DFT results

FrY2F7 (Cmmm), S substituting for F (site 2 of 3), 1 in 21 | EV93 | net spin moment of the cell 1.006 μB
wolframite-type magnesium molybdate, phosphorus-for-magnesium substitution, site fraction 1/4 | r²SCAN | net spin moment of the cell 3 μB | largest spin moment on one atom 1.097 μB
AlZn2AgO4 (I-42m), lead-for-aluminum substitution, site fraction 1/4 | LDA+U (remark: doubtful) | net spin moment of the cell 0.001 μB | largest spin moment on one atom 0.000 μB
MoW3S2Se4Te2 (P3m1), arsenic-for-selenium substitution (site 3 of 4), site fraction 1/12 | LDA (remark: doubtful) | net spin moment of the cell 0.000 μB | largest spin moment on one atom 0.000 μB
NiBiF6 (R-3), manganese-for-nickel substitution, site fraction 1/4 | HSEsol (remark: doubtful) | net spin moment of the cell 7 μB
Ba3Ti2MnO9 (P-3m1), neutral Ti-on-Ba antisite (site 1 of 2), 45-atom cell | r2SCAN0 | net spin moment of the cell 11 μB | largest spin moment on one atom 2.874 μB
Na2TiF6 (P-31m), S substituting for F, 1 in 18 | MS0 | net spin moment of the cell 1 μB | largest spin moment on one atom 0.551 μB
monoclinic zirconium(IV) oxide, tungsten-for-zirconium substitution, site fraction 1/8 | AM05 | net spin moment of the cell 1.999 μB
copper monoxide (P4_2/mmc), molybdenum-for-copper substitution, site fraction 1/16 | HSE (remark: doubtful: the cells may be in different spin or electronic states, so their differences needn't come from the stated change) | net spin moment of the cell 2.996 μB
Bi2CuCsS4 (Cmcm), chlorine-for-sulfur substitution (next to 2 Cu), 12.5% Cl doping | r²SCAN (remark: doubtful: the moment doesn't fit the electron count, so bands are partly filled on this k-mesh) | net spin moment of the cell 0.837 μB | largest spin moment on one atom 0.184 μB
KIBr2 (R-3m), tellurium-for-bromine substitution, site fraction 1/14 | HLE16 | net spin moment of the cell 1.026 μB | largest spin moment on one atom 0.627 μB
Cd4Mg2SeTe5 (P3m1), iodine-for-tellurium substitution (site 1 of 5), site fraction 1/15 | PBEsol+D3 (remark: doubtful: the moment doesn't fit the electron count, so bands are partly filled on this k-mesh) | net spin moment of the cell 0.543 μB | largest spin moment on one atom 0.060 μB
AlAgSiO4 (I-4), tin-for-aluminum substitution, site fraction 1/5 | LDA (remark: doubtful) | net spin moment of the cell 0.462 μB | largest spin moment on one atom 0.131 μB
Zn2MgS3 (P31m), arsenic-for-sulfur substitution (next to 4 Zn), site fraction 1/18 | DSH | net spin moment of the cell 1 μB | largest spin moment on one atom 0.307 μB
MgPbF6 (R-3), Bi substituting for Pb, 1 in 4 | r2SCAN+rVV10 | net spin moment of the cell 1 μB | largest spin moment on one atom 0.194 μB
wolframite-type nickel(II) molybdate, calcium-for-molybdenum substitution, 12.5% Ca doping | PBEsol+U (remark: not the ground state) | net spin moment of the cell 12 μB | largest spin moment on one atom 1.780 μB